Computed values

1. anatase (titania): RPA@r2SCAN E_f -3.2 eV/atom; vs expt.: formation enthalpy = -945 kJ/mol, or -3.2647 eV/atom (anatase, 298 K)
2. Hf3NbCN3 in P3m1, No. 156: PET-OMat-S (machine-learned potential) E_f -1.4 eV/atom
3. TaCoCuAl in F-43m, No. 216: r2SCAN E_f -0.3 eV/atom
4. LaSc3O6 in R3, No. 146: r2SCAN+D3(BJ)-ATM E_f -3.8 eV/atom
5. Mg2Sc2Cu3 in R-3m: PET-MAD-S 1.6 (machine-learned potential) E_f -0.1 eV/atom
6. NbW3O8 in R3m: HSE06+D3(BJ) (remark: doubtful: it includes the strain energy of another functional's geometry) E_f -1.9 eV/atom
7. Zr6CoIn2 in P-62m: HSE06 E_f -0.2 eV/atom
8. Tl2SBr5Cl in I4mm: LAK E_f -0.6 eV/atom
9. ZrAgPdAu in Pmmm, No. 47: r2SCAN+SOC E_f -0.3 eV/atom
10. VTa5Pt2 in P-4m2, No. 115: PBEsol E_f -0.4 eV/atom
11. MnTiF6 in R-3: r2SCAN+rVV10 E_f -3.4 eV/atom
12. GeF3 in Fm-3m: WC E_f -2.3 eV/atom